Computed values

| formula | system | method | remark | Fermi level above the 4H-SiC VBM at which charge states -1 and -2 have equal formation energy [eV] |
|---|---|---|---|---|
| an O vacancy with added NH near the interface of SiO2 on the polar faces of 4H-SiC | 0.7 Å into the amorphous SiO2 from interface 2, the C face, (000-1), of 4H-SiC against SiO2 | HISS | one site in one model; a metastable level in HSE06; its rebonding leaves an atom further out short of a bond; the same calculation in HSE06 missed its lab check | 3.40 |